First-principles data

hybrid DFT (HSE06) run on MoTeSe (space group R3m, No. 160) finished: electronic part of the relative permittivity (εel) = 14.1, refraction index = 3.76, birefringence magnitude = 1.448, electronic zero-frequency reflectivity R(0) = 0.336, electronic polarisability = 13.4 Å³ per formula unit
DFT (r2SCAN) run on gallium tin oxide (Ga4SnO8) (space group C2/m, No. 12) finished: frequency of the highest phonon mode = 780 cm-1, average phonon frequency = 390 cm-1, first-moment Debye temperature = 748 K, width of the widest forbidden frequency range between phonon bands = 0 cm-1, zero-point energy = 72.6 meV atom⁻¹, mass-specific isochoric heat capacity at 298 K = 0.452 J/g·K
DFT (r2SCAN) run on zinc indium gallium sulfide (ZnInGaS4) (space group I-4, No. 82), at 600 K finished: lattice thermal conductivity = 4.6 W m⁻¹ K⁻¹, κ_lat without phonon-isotope scattering = 4.6 W m⁻¹ K⁻¹, lattice thermal conductivity at a grain size of 100 nm = 2.6 W m⁻¹ K⁻¹, phonon thermal diffusivity = 2.6 mm²/s, volumetric heat capacity at constant volume = 1.77 MJ/(m³ K), heat-capacity-weighted anharmonic linewidth (% of frequency) = 2.6
r2SCAN+U and HSE06 run on Fe5Si3O12 (space group Cc, No. 9) (remark: signs depend on the cell's orientation) finished: piezoelectric constant d31 = -0.2 pC/N, piezoelectric constant d32 = 0.6 pC/N, piezoelectric constant d33 = -0.3 pC/N, piezoelectric constant d35 = 0.8 pC/N
r2SCAN+U run on VO2(B) (space group C2/m, No. 12), V 2p3/2 core electrons finished: electron binding energy with the Fermi level taken as zero = 515.68 eV
hybrid DFT (HSE06) run on BaLaCuSe2S (space group Cmcm, No. 63) finished: electronic part of the relative permittivity (εel) = 6.14, refraction index = 2.48, birefringence magnitude = 0.126, electronic zero-frequency reflectivity R(0) = 0.181, electronic polarisability = 23.7 Å³ per formula unit
HSE06 with spin–orbit coupling run on BaCu2F8 (space group C2), electrons (remark: The electrons are so heavy that they may hop rather than move in bands, which the calculation assumes) finished: Seebeck coefficient at 600 K and a carrier concentration of 1e+18 cm⁻³ = -840 μV K⁻¹, Seebeck coefficient at 600 K and a carrier concentration of 1e+19 cm⁻³ = -642 μV K⁻¹, Seebeck coefficient at 600 K and a carrier concentration of 1e+20 cm⁻³ = -443 μV K⁻¹, Seebeck coefficient at 600 K and a carrier concentration of 1e+21 cm⁻³ = -242 μV K⁻¹
DFT (r2SCAN) run on yttrium copper oxide (YCu2O4) (space group C2/c, No. 15), at 600 K finished: third-order force as a percentage of the second-order force for classical thermal displacements = 23, percentage contribution of four-phonon processes to the scattering of heat-carrying phonons = 6, coherence contribution to lattice thermal conductivity in percent = 7
r2SCAN and HSE06 run on silver copper fluoride (AgCu5F12) (space group P-1, No. 2) finished: electronic part of the relative permittivity (εel) = 2.68, lattice contribution to the static dielectric constant = 2.84, refraction index = 1.64, birefringence magnitude = 0.166, electronic zero-frequency reflectivity R(0) = 0.058, electronic polarisability = 18.6 Å³ per formula unit
DFT (r2SCAN) run on CdZn2S3 (space group Cc), Cd 3d core level, reference: cadmium, in space group 194 finished: BE relative to the VBM = 404.13 eV, shift in binding energy = -1.07 eV, initial-state contribution to the binding energy shift = -2.21 eV, BE shift due to core-hole screening = 1.14 eV
DFT (r2SCAN) run on Bi6HfO8(PO4)2 (space group C2, No. 5) finished: static εr = 34.7
DFT (r2SCAN) run on ruthenium niobium oxide (RuNbO4) (space group I41md, No. 109) finished: phonon free energy Fph(50 K) = 71 meV atom⁻¹, phonon free energy Fph(100 K) = 70 meV atom⁻¹, phonon free energy Fph(200 K) = 63 meV atom⁻¹, phonon free energy Fph(298 K) = 49 meV atom⁻¹, phonon free energy Fph(600 K) = -30 meV atom⁻¹, phonon free energy Fph(1000 K) = -189 meV atom⁻¹
r2SCAN+U run on strontium chromium oxide (SrCr2O4) (space group Pmmn, No. 59), at 600 K finished: median group velocity of heat-carrying phonons along the direction of lowest thermal conductivity = 2.7 km s⁻¹, median relaxation time τ of the heat carriers in the most thermally resistive direction = 6.0 ps
PBEsol with spin–orbit coupling run on mitrofanovite Pt3Te4 finished: ħΩ_p = 4.3 eV, rms Fermi velocity = 0.72 ×10⁶ m/s, ħω_ln = 11 meV, coupling-weighted RMS phonon energy = 13 meV, λ⟨ω²⟩ = 52 meV², phonon energy at 50% of the integrated e-ph coupling strength λ = 11 meV
DFT (r2SCAN) run on Fr2TcF6 (space group P-3m1) (remark: without LO-TO splitting) finished: top zone-centre optical mode = 585 cm-1
DFT (r2SCAN) run on Pb2ZrTiO6 (space group P4mm) (remark: signs depend on the cell's orientation) finished: SHG tensor component d31 = -12.1 pm/V, SHG tensor component d33 = -0.47 pm/V